According to HSE06, as a correction to r2SCAN, the (100) surface plane of Na2GeSeS2 (No. 36) (against: water) has an ionisation energy by HSE06 of 5.50 eV and an electron affinity by HSE06 of 2.32 eV.
At the HSE06, as a correction to r2SCAN+rVV10 level, the (001) surface plane of ScVO4 (No. 2) (remark: about 0.3 eV more on a face of like energy) shows an ionisation energy by HSE06 of 8.17 eV and an electron affinity by HSE06 at the most stable face of 4.39 eV.
According to HSE06, as a correction to r2SCAN+rVV10, the (010) surface of LaNbO4 (P2/c) has an ionisation energy by HSE06 of 7.83 eV and an electron affinity by HSE06 of 2.89 eV.
At the HSE06, as a correction to r2SCAN+rVV10 level, the (20-1) surface plane of InTe (No. 12) (against: TiO2) shows an ionisation energy by HSE06 of 5.15 eV and an electron affinity by HSE06 of 3.88 eV.
According to HSE06, as a correction to r2SCAN+rVV10, the (100) surface plane of PbGaF7 (No. 4) has an ionisation energy by HSE06 of 12.78 eV and an electron affinity by HSE06 of 9.25 eV.
At the HSE06, as a correction to r2SCAN level, the (001) surface of Cs2Rb2BaSrTh2O8 (C2/m) (remark: about 1.7 eV more on a face of like energy) shows an ionisation energy by HSE06 of 2.05 eV and an electron affinity by HSE06 of -1.82 eV.
At the HSE06, as a correction to r2SCAN+rVV10 level, the (001) surface of CaHg3Cd3O6(OH)Cl (C2/m) (against: GaN) shows an ionisation energy by HSE06 of 9.08 eV and an electron affinity by HSE06 of 7.38 eV.
At the HSE06, as a correction to r2SCAN+rVV10 level, the (001) surface plane of YCd(OH)3Cl2 (No. 11) shows an ionisation energy by HSE06 of 8.82 eV and an electron affinity by HSE06 at the most stable face of 6.12 eV.